We ran r²SCAN on a (001)-oriented epsilon-FeSi surface (6.6 Å slab) (remark: doubtful) and found that its surface energy is 2.70 J/m2.
We ran PBEsol on a (11-20)-oriented ordered TaAs0.5P0.5 surface (No. 187) (10.0 Å slab) and found that its mean distance to the nearest neighbour is 2.503 Å, its distance between the film's outermost nuclei is 8.812 Å and its shortest distance between two atoms is 2.439 Å.
When Sb2Se2Te (No. 160) is calculated with GLLB-SC, the computed smallest direct gap is 0.459 eV.
We ran rSCAN on AuAg (R-3m) and found that its density of states within about 0.4 eV of the Fermi level is 0.267 states/eV per atom.
We ran PET-OMAD-S (machine-learned potential) on the (0001) surface of rhombohedral YOF (R-3m) (18.8 Å film) and found that its surface energy is 1.12 J/m2.
When the (010) surface of Al2B3P5 (Cm) (5.1 Å film) is calculated with LDA, the electron affinity is 5.08 eV.
When Y3InO6 (No. 7) is calculated with r2SCAN+D3(BJ), the volume is 13.5 Å³/atom.
We ran PBEsol on a nanosheet of ordered W0.5Mo0.5SeTe (No. 6) (2L) (remark: doubtful) and found that its ionization energy is 4.96 eV.